## amorphous HfO2 bearing 6.7 fluorine atoms per square nanometer, surface Hf atom (bonded to 3 O and 3 F, and to P of the adsorbate; 2.7 Å below the adsorbate-free surface's top heavy atom) beside intact adsorbed PH3, coverage 0.84 per nm²
PBEsol ΔSCF on r2SCAN+rVV10 geometries results
remark: its lab check passed, but had no case like this; one small patch, and a learned potential made the glass; the surface is metastable, as it has a lower form; a bond of the surface opens; less sure for a transition metal in a compound
Hf 4f7/2 chemical shift referenced to the substrate's own Hf 4f7/2 line: 0.56 eV

## silylated SiO2 (α-cristobalite, (101) face) with 2.4 –OSi(CH₃)₃ and 2.4 residual OH per nm², S atom (in Cl2OS; bonded to O and 2 Cl, and to C of the surface) of reacted SOCl2 (turned into CH3Cl2OS (with CH3 from the slab, on Si)), coverage 0.61 per nm²
r2SCAN on r2SCAN+rVV10 geometries results
remark: one of several forms of this termination; other products may be lower; less sure, as electrons probably drifted into a level that the hole pulls down
Bader charge on S in the core-hole state, including the charge of the hole: 0.72 e
adsorbate Bader electron gain in the core-hole state (overstates charge transfer): 0.54

## antipolar o-ZrO2 (Pbca), clamped to the polar phase's (011) plane at +2% biaxial strain, in its own lowest orientation
DFT-LDA results
remark: not checked against measurements
pseudocubic short-axis length: 4.990 Å
intermediate-length cell edge in the pseudocubic setting: 5.050 Å
longest pseudocubic lattice parameter: 5.318 Å

## Si-Si scission by OH⁻(aq) (Si model cluster: Si(SiH3)2(OH)-SiH3), 2 further explicit waters, etchant at 1 mol/L, associative path
DLPNO-CCSD(T)/CBS//B3LYP-D4 plus ωB97M-V/SMD solvation results
remark: this method missed its lab check; the change with temperature is unreliable
log10 of the Eyring rate constant per bond (s⁻¹) at 80 °C and 1 M etchant: 3.1

## thermal ALD of CuAl on Al/Cu-terminated η2-CuAl(001) (axes b < c < a) from Cu(dmap)2, then AlH(CH3)2, doses: 10 Pa for 2 s then 100 Pa for 10 s, with 5 s purges, dmap: 1-dimethylamino-2-propoxide
a mean-field microkinetic model on RPBE//rev-vdW-DF2 (worse than guessing on published processes) results
remark: this model missed its lab check; growth from the precursor alone may be false; the precursor already loosens a ligand as it lands; the model has no sink for the precursor's carbon, so any that stays limits growth; saturation is unsure, as dense layers rebuild the surface; unlimited, CVD-like growth from an endless supply of gas, off the film's composition, with solid C favoured; the co-reactant alone keeps depositing its own metal
net Al atom uptake per ALD cycle at 300 °C: 130000 atoms/nm²
net Cu atom uptake per ALD cycle at 300 °C: 82 atoms/nm²
net Al atom uptake per ALD cycle at 400 °C: 210000 atoms/nm²
net Cu atom uptake per ALD cycle at 400 °C: 3600 atoms/nm²

## amorphous indium gallium zinc oxide with an atomic ratio of In:Ga:Zn = 3:2:1, In atom (bonded to 6 O; 3.94 Å from the defect) at interstitial H (charge +1; as a hydroxyl; nearest metals Ga at 2.4 Å, In at 2.6 Å, Ga at 2.7 Å, Ga at 3.1 Å and Ga at 3.2 Å)
r2SCAN meta-GGA results
remark: such values missed their lab check, which had only other elements; a learned potential made the glass; includes a lasting rearrangement of the glass
¹¹⁵In NMR quadrupolar coupling parameter C_Q: -143 MHz
η (EFG): 0.74

## abstraction reaction SiHCl3 + O → SiCl3 + OH in the gas phase
transition-state theory with Eckart tunneling on CCSD(T)//ωB97X-D3(BJ) results
remark: this method's rates of abstraction were about tenfold off measurements
log10 of the high-pressure-limit rate constant (cm³ molecule⁻¹ s⁻¹) at 100 °C: -14.9
log10 of the high-pressure-limit rate constant (cm³ molecule⁻¹ s⁻¹) at 200 °C: -14.3
log10 of the high-pressure-limit rate constant (cm³ molecule⁻¹ s⁻¹) at 300 °C: -13.8
log10 of the high-pressure-limit rate constant (cm³ molecule⁻¹ s⁻¹) at 400 °C: -13.5

## hexagonal NbB2 [P6/mmm, hexagonal], one F atom captured by the Nb monovacancy, F next to 1 B, host B displaced off the lattice sites
r2SCAN meta-GGA results
remark: the real crystal is probably full of vacancies, unlike this ideal one
closest F-B contact: 1.37 Å
F offset from the closest perfect-lattice Nb position (a vacancy): 0.04 Å
F displacement from the center of the nearest B vacancy: 2.4 Å

## 3C-SiC [F-43m], Sb on Si's site, charge +1
r2SCAN + T-matrix results
remark: not checked against measurements; the defect's scattering is probably a little low; a charged defect's resonance can depend on the cell's size
frequency of the lowest phonon-scattering resonance, sharp or broad, determined from scattering phase shifts: 5.0 THz

## adsorbed N2H4 on a molybdenum (321) surface already covered with 1.2 ethylbenzene molecules per square nanometer, 1.67 nm² cell, PhEt: ethylbenzene
r2SCAN+rVV10//rev-vdW-DF2 results
remark: the same calculation in rev-vdW-DF2 missed its lab check on clean surfaces; the clean surface's cell may differ in width
adsorption energy difference from the bare surface (positive if weaker): 0.22 eV

## aqueous [Ge(C2O4)(H2O)], trigonal pyramidal, singlet, ligand bound by 2 carboxyl O; ligand, in any protonation state: oxalate
ωB97M-V/SMD//B3LYP-D4 with 12 explicit outer waters results
net intrinsic atomic orbital charge of the outer-sphere water molecules: 0.13 e

## single Zr_Si defect 4.2 Å beneath the Si-terminated TaSi2(10-12) surface
BEEF-vdW on rescaled rev-vdW-DF2 geometries results
remark: the same calculation in rev-vdW-DF2 missed its lab check on pure metals
substitutional energy of Zr at the Si site (μ_Zr and μ_Si from the pure solids): 1.83 eV

## S-substituted N dangling bond with two Si back-bonds near the Si3N4/polar GaN interfaces, 2.7 Å into the amorphous Si3N4 from interface 1, the Ga face, (0001), of GaN against Si3N4
TASK results
remark: one site in one model; the glass itself may hold the carrier; the same calculation in HSE06 missed its lab check
+2/0 trap level above the GaN valence band edge: 0.52 eV

## β-Ga2O3 [C2/m], P on O's site, on the O site with 3 Ga neighbours at a mean 1.91 Å, net spin 1 μB at charge 0 and 0 μB at charge -1
DD-r2SCAN results
remark: one charge is never the lowest (negative U); the host also self-traps holes; such values missed their lab check
0 K emission peak width (FWHM) for capture of a VBM hole by the -1 charge state: 0.50 eV

## hexagonal BN, magnesium-vacancy pair (Mg(B)–V(N)), at the measured lattice, charge 0
r2SCAN meta-GGA results
remark: the vacancy's electrons may be shared out unevenly
mean Bader charge on 2 N atoms at 3.1 Å from the defect centre: -2.24 e
mean Bader charge on 2 B atoms at 3.3 Å from the defect centre: 2.22 e
mean Bader charge on 2 B atoms at 3.5 Å from the defect centre: 2.21 e

## InGaZnO4 (amorphous, quench rate = 3 K/ps), In atom (bonded to 6 O at 2.09 to 2.33 Å), defect-free, quenched sample 6
LAK on r2SCAN geometries results
remark: such values missed their lab check, which had only other elements; a learned potential made the glass
¹¹⁵In NMR quadrupolar coupling parameter C_Q: 217 MHz

## bare RuAl(110) surface, ordered monolayer of the alkyne C10H18 (R-C≡CH → RCC* + ½ H2, R = octyl), 5.32 molecules per nm², 2 per cell
rev-vdW-DF2 results
remark: not checked against measurements; r2SCAN+rVV10's magnetism here may be an artefact
ΔE_rxn per molecule (vs uncoated surface + gas, negative if favourable): -2.70 eV
reaction energy per unit area relative to the uncoated surface and gas-phase molecules (negative = favorable): -14.4 eV/nm²
bare-substrate work function: 4.95 eV

## pristine α-Al2O3(1-102), ordered monolayer of the sulfonic acid C18H38O3S (R-SO3H → RSO3* + H*, R = octadecyl, H* on a surface anion), 2.74 molecules per nm², 2 per cell
optB88-vdW on rev-vdW-DF2 geometries results
remark: this kind of calculation missed its lab check; such changes were mostly too negative
ΔΦ (vacuum level shift, no band bending): -0.83 eV

## amorphous Ga-Zn-O with Ga:Zn = 2:1, Zn atom (with a share of the trapped electrons; neighbours O at 1.92 and 2.06 Å; nearest metal Zn at 2.42 Å; 1.62 Å from the defect) at an O vacancy (charge 0; the missing O was bonded to 2 Ga and 2 Zn; nearest metals Zn at 1.6 Å, Zn at 1.6 Å, Ga at 1.9 Å, Ga at 2.5 Å and Ga at 3.5 Å)
r2SCAN meta-GGA results
remark: a learned potential made the glass
additional s electron count in the atom's sphere compared with its defect-free value: 0.12

## Ge(100)(2×1) with every dimer capped by SH on one atom and H on the other, the SH groups all on the same side of the row, recoil ejection of H from the surface, kick along the outward normal to the H atom, which has 1 H-Ge bond to the surface and lies 0.89 Å below the highest atom, 1.28 nm² cell at 0 K
r2SCAN molecular dynamics results
remark: this method missed its lab check on differences between elements' cohesive energies
Eth for recoil ejection: 3.23 eV
recoil threshold in units of the frozen-atom removal energy: 1.02

## [PtI(H2O)3]+ in aqueous media, square planar, singlet
ωB97M-V/SMD//B3LYP-D4 with no outer waters results
IAO-derived charge on the platinum atom: 0.75 e
IAO charge on the I ligand: -0.43 e
IAO charge per coordinated H2O (avg.): 0.23 e
highest IAO charge on any H atom: 0.458 e

## aqueous conversion of [Co(C10H8N2)(H2O)4]²⁺ (octahedral, quartet, ligand bound by 2 ring N) to [Co(C10H8N2)(H2O)3]²⁺ (trigonal bipyramidal, quartet, ligand bound by 2 ring N), balanced by liquid water; ligand, in any protonation state: 2,2′-bipyridine
ωB97M-V/SMD//B3LYP-D4 with no outer waters results
remark: not checked against measurements
standard Gibbs energy change at 25 °C: 12.5 kJ mol⁻¹

## Mg segregated at the Σ5 (210)[001] symmetric tilt grain boundary in bcc W, substituting on the most compressed W site, one solute atom per 0.90 nm²
r2SCAN meta-GGA results
remark: this method missed its lab check
E_seg vs. substitutional solute in bulk W (E_seg < 0: segregation favored): -0.22 eV

## amorphous In-Ga oxide (In:Ga = 2:1), O atom (bonded to 3 In; 2.71 Å from the defect) at an O vacancy (charge +2; the missing O was bonded to 3 In; nearest metals In at 2.2 Å, In at 2.3 Å, In at 2.5 Å, In at 3.4 Å and In at 3.4 Å)
HSE06 on r2SCAN geometries results
remark: such values missed their lab check; a learned potential made the glass
¹⁷O quadrupole coupling constant (C_Q): 6.97 MHz

## an O vacancy with added H near the interface of SiO2 on the polar faces of 4H-SiC (model 3), 0.8 Å into the amorphous SiO2 from interface 1, the Si face, (0001), of 4H-SiC against SiO2
HSE06 hybrid DFT results
remark: one site in one model
net spin magnetic moment in charge state +1: 0.00 μB
H–Si bond length, the shortest bond of the H atom, in charge state +1: 1.588 Å
intrinsic atomic orbital (IAO) partial charge of H in charge state +1: -0.19 e

## surface obtained by adding 1.1 O atoms per nm² to bare Al(110), recoil ejection of AlO from the surface, kick along the outward normal to the group AlO as a whole with ligands that it shared with its neighbours, which has 6 Al-Al and 2 O-Al bonds to the surface and whose Al lies 0.43 Å below the highest atom, 0.90 nm² cell at 0 K
r2SCAN+rVV10 on r2SCAN geometries results
remark: the same calculation in r2SCAN missed its lab check on differences between elements' cohesive energies
rigid separation energy of neutral AlO from the surface (no atoms relaxed): 6.12 eV

## tetragonal (P42/nmc) phase of ZrO2 with cation-site V on 6.25% of cation sites and anion-site N on 3.12% of anion sites, stress-free, one quasi-random Zr30V2O62N2 cell
r2SCAN+rVV10 results
average Bader charge per V atom: 2.23 e
average Bader charge per Zr atom: 2.69 e
average Bader charge per O atom: -1.33 e
average Bader charge per N atom: -1.36 e

## amorphous indium gallium zinc oxide with an atomic ratio of In:Ga:Zn = 1:2:1, In atom (bonded to 5 O and 1 H; to 5 O without the defect; 2.29 Å from the defect) at an O vacancy holding one H (charge -1; as H on metal; the missing O was bonded to 2 In and 1 Ga; nearest metals Zn at 1.6 Å, Ga at 1.7 Å, In at 2.3 Å, In at 2.5 Å and In at 3.7 Å)
HSE06 on r2SCAN geometries results
remark: such values missed their lab check, which had only other elements; a learned potential made the glass; metals trap two of the electrons, and in HSE06 such forms are almost never as stable as charge +1
¹¹⁵In NMR quadrupolar coupling parameter C_Q: 242 MHz

## gas-phase dissociation Nb(O)Et3⁺ (rearranged) → Nb(O)Et2⁺ + C2H5
ωB97M-V//ωB97X-D3(BJ) results
remark: not checked against measurements
energy change on dissociation at 0 K: 1.17 eV

## reaction Rh(acac)(cod)* → Rh(acac)* + cod* on Rh(111) precovered with 15.9 Zn per nm², 1.57 nm² cell, acac: acetylacetonate, cod: 1,5-cyclooctadiene
RPBE//rev-vdW-DF2 results
remark: only an estimate, as no saddle converged; the reactant is unbound in this method, so this means little
barrier height from the adsorbed reactant to the transition state: 2.17 eV

## amorphous indium gallium zinc oxide with an atomic ratio of In:Ga:Zn = 5:1:3, O atom (bonded to 3 In and 1 Zn; 3.81 Å from the defect) at two interstitial H from a split H2 (charge 0; as one H on metal and a hydroxyl; the metals nearest to either H are Zn at 1.7 Å, Zn at 2.0 Å, In at 2.5 Å, In at 2.6 Å and In at 2.6 Å)
r2SCAN meta-GGA results
remark: such values missed their lab check; a learned potential made the glass
¹⁷O quadrupole coupling constant (C_Q): -2.36 MHz
η (EFG): 0.76

## (110) CuCl surface, reaction Cu* + Cl* + PMe3(g) → Cu vacancy + CuCl(PMe3)(g) at a top Cu atom (originally bonded to 3 Cl), 1.60 nm² cell
RPBE//r2SCAN+rVV10 results
remark: not checked against measurements; the whole slab distorted, so it may not be the real surface
overall reaction energy per atom removed: -0.56 eV